{"formula": "Ta2V3Cu", "sg": "R-3m", "xc": "HSE", "atomic volume [Å3/atom]": 15}
{"formula": "Ag3LiS2", "sg": "R-3m", "xc": "SCAN+rVV10", "heat of formation [eV per atom]": -0.4}
{"formula": "Sc2InAlN4", "sg": "R-3m", "xc": "r²SCAN", "directionally averaged hole effective mass (harmonic mean) [m_e]": 0.647}
{"formula": "TaRu5Si4", "sg": "P4/mmm", "xc": "GGA-PBEsol", "bulk modulus [GPa]": 276}
{"formula": "Cs2AuF", "sg": "R-3m", "xc": "SevenNet-l3i5 (machine-learned potential)", "remark": "without LO-TO splitting", "highest Γ-point phonon frequency [cm-1]": 83}
{"formula": "Pb3Si2", "sg": "R-3m", "xc": "r²SCAN", "atomic volume [Å3/atom]": 32}
{"formula": "H3SBr", "sg": "R3m", "case": "-3% [1-100] uniaxial strain", "xc": "HSE06+D3", "calculated bandgap energy [eV]": 5.7}
{"formula": "BaPbPtO3", "sg": "C2/m", "xc": "HSE", "remark": "doubtful: this method may have relaxed the cell to another structure than the given one", "atomic volume [Å3/atom]": 17}
{"formula": "TiPdAg2", "sg": "Pmmn", "xc": "GGA-PBEsol", "heat of formation [eV per atom]": -0.2}
{"formula": "Cu2HgGeS2Te2", "sg": "C2", "xc": "GGA-PBEsol", "heat of formation [eV per atom]": -0.2}
{"formula": "AgCuIn2Se3S", "sg": "P1", "xc": "MACE-MPA-0 (machine-learned potential)", "bulk modulus [GPa]": 48}
{"formula": "CO2 (carbon dioxide)", "sg": "P4_2/mnm", "case": "under an applied pressure of 2 GPa", "xc": "PET-MAD-S 1.6+D3(BJ) (machine-learned potential)", "lowest optical phonon frequency at Γ (imaginary shown as negative) [cm-1]": 127.1}
{"formula": "ordered LaAlTe0.5Se1.5", "sg": "Pm", "xc": "HSE", "electron effective mass [m_e]": 0.62}
{"formula": "NaLaHfO4", "sg": "P4/nmm", "xc": "r²SCAN", "lowest optical phonon frequency at Γ (imaginary shown as negative) [cm-1]": -69.55}
{"formula": "Ba3Y", "sg": "Pmm2", "xc": "LDA", "remark": "doubtful", "⟨vF⟩ [10⁵ m/s]": 2.162}
{"formula": "ordered W0.5Mo0.5S2", "sg": "P-6m2", "case": "-1% [11-20] uniaxial strain", "xc": "GFN1-xTB (tight binding)", "remark": "doubtful: it relaxed to a cell whose proportions differ from the given one's by over 8%; without LO-TO splitting", "highest Γ-point phonon frequency [cm-1]": 447}
{"formula": "Ti6Au4InPb", "sg": "I4/mmm", "xc": "MACE-MPA-0 (machine-learned potential)", "isotropic aggregate VS [km s⁻¹]": 1.941, "Debye temperature derived from elastic moduli [K]": 246.8}
{"formula": "Zn2Ga2O5", "sg": "R3m", "case": "under biaxial strain of -3% in the (10-10) plane", "xc": "GGA-PBEsol", "remark": "without LO-TO splitting", "highest Γ-point phonon frequency [cm-1]": 678}
{"formula": "CdZn4S4Te", "sg": "R3m", "xc": "r²SCAN", "heat of formation [eV per atom]": -0.8}
{"formula": "ordered Ge0.25Si0.75", "sg": "I-42d", "case": "+3% strain along [100], no Poisson relaxation", "xc": "LDA", "strain energy per atom [meV atom⁻¹]": 8.453, "σ (uniaxial, tension positive) [GPa]": 4.433}
{"formula": "TaV3Ga2C2", "sg": "P3m1", "xc": "r²SCAN", "heat of formation [eV per atom]": -0.6}
{"formula": "Hf2MoTiN2", "sg": "Amm2", "xc": "r²SCAN", "atomic volume [Å3/atom]": 14}
{"formula": "ordered PbCdS0.5Se1.5", "sg": "R3m", "xc": "HSE", "calculated lowest direct bandgap [eV]": 1.204}
{"formula": "KHS (potassium hydrosulfide)", "sg": "P2_1/m", "case": "under biaxial strain of -2.4% in the (001) plane", "xc": "GGA-PBEsol", "remark": "without LO-TO splitting", "highest Γ-point phonon frequency [cm-1]": 2548}